With PBEsol, we obtain for ordered Ta₀.₅Nb₀.₅P (space group Pmm2, orthorhombic) ((010) biaxial strain, ε = -1.5%) a softest optical mode frequency at q = 0 (negative if unstable) of 83.56 cm-1.
With PBEsol+DMFT, we obtain for WMoS3Se (space group P3m1) (+1.2% uniaxial strain along [0001]) a maximum PM-phase persistent d-shell moment of 0.068 Bohr magnetons and a max. d-shell μ_inst of 1.728 Bohr magnetons.
Calculations on AsBiSb₂Y₄ (space group Cmmm, orthorhombic) ((001) biaxial strain, ε = -2.4%) with optB88-vdW yield a DOS near EF (about ±0.2 eV) of 0.149 states/eV per atom, an energy relative to the unstrained structure of 13.95 meV/atom and a mean in-plane stress (negative in compression) of -3.297 GPa.
With r2SCAN, we obtain for SrHgIn2Ge (space group I4mm) (remark: doubtful) a DOS near EF (about ±0.2 eV) of 0.291 states/eV per atom.
With PBEsol, we obtain for F₈SrY₂ (space group C2/m, monoclinic) (uniaxially strained by -0.5% along [001]) a calculated minimum direct band gap of 7.209 eV.
With PBEsol, we obtain for O₅Sb₂Zr (space group Cmc2₁, orthorhombic) an arithmetic mean of the Voigt and Reuss shear moduli of 34.96 GPa, a Young's modulus (Voigt–Reuss–Hill average) of 82.39 GPa, a Hill-averaged Poisson ratio of 0.178, a speed of sound (longitudinal, polycrystalline) of 3.867 km s⁻¹ and a polycrystalline transverse sound velocity of 2.420 km s⁻¹.
With LDA, we obtain for Cd2SnGeN4 (space group I-4) (remark: doubtful) a direction-averaged hole mass mh (harmonic mean) of 0.224 m_e.
Calculations on cubic sodium antimonide with vdW-DF3-opt1 yield a calculated minimum direct band gap of 0.526 eV. Experimentally, Na3Sb (α, P63/mmc) has a band gap of 1.1 eV.
Calculations on CaRh₄Sn₄Sr (space group Cmmm, orthorhombic) with PBEsol+DMFT yield a calculated energy band gap of 0.00 eV.
With PET-OMat-S (machine-learned potential), we obtain for In₂S₂Te (space group Cc, monoclinic) a Debye temperature from elastic constants of 143.8 K.
Calculations on NZnZr₂ (space group R3̄m, rhombohedral) with PBEsol yield a cell volume per atom of 15.7 Å3/atom.
With PBEsol+U+D3(BJ)-ATM, we obtain for BeMgTe₄Zn₂ (space group P4̄2m, tetragonal) a speed of sound (longitudinal, polycrystalline) of 3.928 km s⁻¹, a polycrystalline transverse sound velocity of 2.027 km s⁻¹ and a Debye temperature from elastic constants of 225.7 K.